Simulation summary

cubic NbCd3 in Pm-3m; vdW-DF-cx; formation energy from the elements 0.08 eV/atom
tetragonal SrYO2Br in I4mm; hybrid DFT (HSE06); density ρ 4.470 g cm⁻³; average nearest-neighbor distance ⟨dNN⟩ 2.495 Å; lattice parameter a 4.044 Å; lattice parameter c 13.10 Å; mean bond length at the Br site for 22-fold coordination 3.847 Å